PET-OMat-S (machine-learned potential) run on SrPbPBr (space group R3m, #160) finished: c44 = 7.72 GPa, Hill-averaged Poisson ratio = 0.244, isotropic aggregate V_P = 2.639 km s⁻¹, polycrystalline transverse sound velocity = 1.536 km s⁻¹, Debye characteristic temperature from elastic data = 158.8 K
PET-OMat-S (machine-learned potential) run on TlAg4Sc5 (space group P4/mmm, #123) finished: c44 = 42.35 GPa, Hill-averaged Poisson ratio = 0.344, isotropic aggregate V_P = 3.993 km s⁻¹, polycrystalline transverse sound velocity = 1.945 km s⁻¹, Debye characteristic temperature from elastic data = 236.0 K
MACE-MPA-0 (machine-learned potential) run on Sn2Sc2Ba2O (space group I4/mmm, #139) finished: c44 = 23.37 GPa, Hill-averaged Poisson ratio = 0.248, isotropic aggregate V_P = 3.709 km s⁻¹, polycrystalline transverse sound velocity = 2.146 km s⁻¹, Debye characteristic temperature from elastic data = 235.1 K
CHGNet 0.3.0 (machine-learned potential) run on SbFeO3 (space group R3c, #161) (remark: not the ground state) finished: c44 = 20.89 GPa, Hill-averaged Poisson ratio = 0.345, isotropic aggregate V_P = 4.113 km s⁻¹, polycrystalline transverse sound velocity = 1.999 km s⁻¹, Debye characteristic temperature from elastic data = 285.1 K
PET-OMat-S (machine-learned potential) run on Ni3Mg2Ba (space group P4/mmm, #123) finished: c44 = 14.51 GPa, Hill-averaged Poisson ratio = 0.406
MACE-MPA-0+D3(BJ) (machine-learned potential) run on Cu2TeBr6 (space group R-3, #148) finished: c44 = 4.37 GPa, Hill-averaged Poisson ratio = 0.305
PET-OMat-S (machine-learned potential) run on Nb8Re (space group I4/mmm) finished: c44 = 15.22 GPa, Hill-averaged Poisson ratio = 0.432, isotropic aggregate V_P = 4.803 km s⁻¹, polycrystalline transverse sound velocity = 1.666 km s⁻¹, Debye characteristic temperature from elastic data = 215.8 K
MACE-MPA-0 (machine-learned potential) run on AlNb2TiC2 (space group P6_3/mmc, #194) finished: c44 = 135.7 GPa, Hill-averaged Poisson ratio = 0.259, isotropic aggregate V_P = 8.101 km s⁻¹, polycrystalline transverse sound velocity = 4.623 km s⁻¹, Debye characteristic temperature from elastic data = 648.0 K